Computed values

r2SCAN+rVV10 run on W(110) (clean surface), reaction HfCl4 → HfCl3* + Cl* at a full inhibitor layer of (tert-butyl)(dimethylamino)dimethylsilane (bound by SiMe2(tBu)(NMe2) → SiC8H20N* + ½ H2; 2.0 per nm²), surface cell area 1.48 nm² (remark: not checked against measurements; from a constrained structure, not a true saddle; the inhibitors move aside, over an unknown barrier; the top may be a constrained point on the way into the layer) finished: transition-state energy (relative to the separated reactants) = 1.05 eV, shift of the transition-state energy by the inhibitor (inhibited less uninhibited surface, each at its best site) = 4.07 eV
transition-state theory on optB88-vdW//r2SCAN+rVV10 run on Si(100)-(2×1), with one NH2 and one H on each dimer, and every NH2 on the same side of the row, reaction [C4H9S]* + HfCl4 → Cl* + [C4H9S]HfCl3 at a full inhibitor layer of butanethiol (bound by BuSH + NH2* → C4H9S* + NH3; 3.4 per nm²), less one molecule per cell,, 1.18 nm² cell, gas at 10 Pa (remark: not checked against measurements; an unconfirmed saddle; with estimated vibrations) finished: Arrhenius activation energy of the reaction from the adsorbed state (250 °C) = 1.31 eV, log10 of the rate constant of the reaction from the adsorbed state in s⁻¹ (250 °C) = 0.5, log10 of the reverse rate constant in s⁻¹ (250 °C) = 7.5, log10 of the reaction probability per collision (250 °C) = -5.2
transition-state theory on r2SCAN+rVV10 run on amorphous WO₃ surface bearing 4.1 OH groups per square nanometer, a model of the native oxide on W metal, reaction O-H* + Ru(PhEt)(Et-chd) → O-Ru(PhEt)(Et-chd·H)* (Ru(PhEt)(Et-chd) = (1-ethyl-1,4-cyclohexadiene)(ethylbenzene)ruthenium), at a gas pressure of 10 Pa, in a 1.46 nm² simulation cell (remark: this method missed its lab check on sticking probabilities; a higher saddle may lie on the way; a lower path may exist; an electron probably moves on adsorption; an upper limit; crowded by its periodic images; one patch of a glass that a learned potential made; the adsorbed molecule is an ion; with estimated vibrations) finished: log10 of the prefactor of the reaction from the adsorbed state in s⁻¹ (250 °C) = 12.1, log10 of the rate constant of the reaction from the adsorbed state in s⁻¹ (250 °C) = 0.6
transition-state theory on rev-vdW-DF2//r2SCAN+rVV10 run on clean TiN (100) facet, reaction [C2H3O2]* + Ru(cymene)(chd) → [C2H3O2]Ru(cymene)* + chd (Ru(cymene)(chd) = (1,3-cyclohexadiene)(p-cymene)ruthenium) at a full inhibitor layer of acetic acid (bound by AcOH → C2H3O2* + ½ H2; 5.6 per nm²), less one molecule per cell,, at a gas pressure of 10 Pa, in a 1.78 nm² simulation cell (remark: not checked against measurements; a higher saddle may lie on the way; a spectator ligand has slipped on or left its metal; from a constrained structure, not a true saddle; with estimated vibrations) finished: log10 of the net rate per site in s⁻¹, ignoring competing reactions (150 °C) = -38.2, log10 of the net rate per site in s⁻¹, ignoring competing reactions (250 °C) = -31.3, log10 of the net rate per site in s⁻¹, ignoring competing reactions (350 °C) = -26.7
transition-state theory on optB88-vdW//r2SCAN+rVV10 run on a-HfO₂ slab with 6.7 surface OH per nm², reaction Mo(NMe2)4 → Mo(NMe2)3* + NMe2* (Mo(NMe2)4 = tetrakis(dimethylamido)molybdenum), at a gas pressure of 10 Pa, in a 1.19 nm² simulation cell (remark: r2SCAN+rVV10 missed its lab check on sticking probabilities; a lower path may exist; a spin crossing wasn't calculated; a structure isn't fully relaxed; crowded by its periodic images; one patch of a glass that a learned potential made; other bonds change too; the path was followed in a higher electronic state; with estimated vibrations) finished: log10 of the rate constant of the reaction from the adsorbed state in s⁻¹ (250 °C) = 1.0
RPBE//r2SCAN+rVV10 run on Co(0001) (clean surface), reaction Ru(EtCp)(dmpd) → C14H19Ru* + H* (by C-H scission; Ru(EtCp)(dmpd) = (2,4-dimethylpentadienyl)(ethylcyclopentadienyl)ruthenium), surface cell area 0.84 nm² (remark: r2SCAN+rVV10 missed its lab check on barriers; a lower, reacted state exists; crowded by its periodic images; the saddle may be that of another motion) finished: activation barrier (from the adsorbed state) = 1.41 eV
transition-state theory on optB88-vdW//r2SCAN+rVV10 run on a-MoO₃ with 4.1 OH/nm² (Mo native oxide model), reaction [C5H5N]* + Ru(tmm)(CO)3 → [C5H5N]Ru(tmm)(CO)2* + CO (Ru(tmm)(CO)3 = tricarbonyl(trimethylenemethane)ruthenium) at a full inhibitor layer of pyridine (bound by pyridine → C5H4N* + H*; 2.0 per nm²), at a gas pressure of 10 Pa, in a 1.46 nm² simulation cell (remark: not checked against measurements; a structure isn't fully relaxed; from a constrained structure, not a true saddle; one patch of a glass that a learned potential made; with estimated vibrations) finished: log10 of the rate constant of the reaction from the adsorbed state in s⁻¹ (250 °C) = -8.9
transition-state theory on r2SCAN+rVV10 run on Cu(111) (clean surface), reaction [C2H4S2]H* + Ru(EtCp)2 → [C2H4S2]Ru(EtCp)* + EtCpH (Ru(EtCp)2 = bis(ethylcyclopentadienyl)ruthenium) at a full inhibitor layer of 1,2-ethanedithiol (bound by ethanedithiol → C2H5S2* + ½ H2; 6.1 per nm²), less one molecule per cell,, at a gas pressure of 10 Pa, in a 1.48 nm² simulation cell (remark: not checked against measurements; a higher saddle may lie on the way; an unconfirmed saddle; the product can fall back, so it assumes a further step that takes 1 s; the reference layer relaxed to a lower form; with estimated vibrations) finished: log10 of the net rate per site in s⁻¹, ignoring competing reactions (150 °C) = -6.9, log10 of the net rate per site in s⁻¹, ignoring competing reactions (250 °C) = -7.7, log10 of the net rate per site in s⁻¹, ignoring competing reactions (350 °C) = -8.4